DFT results

formula, space group, system, method, result
La3Y3Au4 intermetallic, Amm2, -, r²SCAN, nearest neighbours (Y–Au) 2.99 Å; nearest neighbours (Au–Au) 3.08 Å; nearest neighbours (La–Au) 3.15 Å
FeB-type manganese monoboride, Pnma, -, r²SCAN, interband ε2 (3 eV) 13; interband ε2 (5 eV) 11
sodium titanium vanadium oxide (NaTiVO5), C2/c, -, r2SCAN shifted to the HSE06 gap, onset of direct absorption at 1 per μm 4.08 eV; calculated onset above band gap 0.23 eV; onset of direct absorption at 10 per μm 4.32 eV; direct absorption at 589 nm 0.00 per μm; efficiency of an ideal solar cell 0.5 μm thick by direct absorption 0.0 %
Ca3HLiSb2, Pnma, 121Sb Mössbauer parameters, r²SCAN, mean isomer shift against InSb 1.78 mm/s
rubidium barium plutonium bromide (RbBa2PuBr8), Pmmm, -, r2SCAN+rVV10 shifted to the HSE06 gap, refractive index at 589 nm (along a) 1.78; refractive index at 589 nm (along b) 1.79; refractive index at 589 nm (along c) 1.79
YBi2 intermetallic, Pnma, -, r2SCAN+rVV10, volume 29.9 Å³/atom
cobalt zinc germanide (Co2ZnGe), P4/mmm, -, r²SCAN, nearest neighbours (Co–Ge) 2.47 Å; nearest neighbours (Co–Zn) 2.47 Å
H2I4LaPu, P-6m2, -, r2SCAN+rVV10, magnetisation 0.25 T
BaNiCuGa, R3m, -, r²SCAN, shear modulus 22.5 GPa; Young's modulus 60.3 GPa; Poisson ratio 0.34; density 6.32 g/cm³; hydrostatic bulk modulus 60.2 GPa; universal anisotropy index 4.0
Rh3PdPt12 intermetallic, P4/mmm, -, r²SCAN, net moment 0.49 μB/atom
Ruddlesden-Popper Ba2PbO4, I4/mmm, -, r²SCAN, "electrons per atom (filled shells, O 2p) 5.2; band centre from the valence band top (filled shells, O 2p) -1.24 eV"
cerium iron bromide (CeFe2Br8), C2/m, -, r2SCAN+U+rVV10, net moment 0.00 μB/atom